{"compound": "TaB", "space_group": "Fm-3m", "method": "GGA-PBEsol", "density of states within about 0.4 eV of the Fermi level [states/eV per atom]": 0.193}
{"compound": "Al12 Nb1 Ta2 W1", "space_group": "Pmmm, #47", "system": "neutral W(Ta), supercell of 32 atoms", "method": "r²SCAN", "density of states within about 0.4 eV of the Fermi level [states/eV per atom]": 0.266}
{"compound": "As1 In2 N1", "space_group": "R3m, #160", "system": "Cd(In) (3-fold site), 1 in every 14 substituted", "method": "GGA-PBEsol", "density of states within about 0.4 eV of the Fermi level [states/eV per atom]": 0.178}
{"compound": "NbNi2Al", "space_group": "Fm-3m", "system": "Mo substituting for Nb, 1 in 8", "method": "GGA-PBEsol", "density of states within about 0.4 eV of the Fermi level [states/eV per atom]": 0.697}